Calculated properties

PBE0@PBE run on GeO2, (001) film, about 11 Å thick, with Se for the outermost O finished: calculated band gap = 3.1 eV